Computed values

formula; space group; case; method; remark; E_f [eV]
Zr2Y2N3; #2; Zr_Y[0], 35-atom cell, from the pure elements; DFT (LDA); doubtful: it includes the strain energy of another functional's geometry; 0.2